{"formula": "AsNb3Si5", "sg": "C2, No. 5", "case": "keeping the Nb3Ge5As lattice", "xc": "PET-OMat-S (machine-learned potential)", "remark": "without LO-TO splitting", "highest zone-center phonon [cm-1]": 331}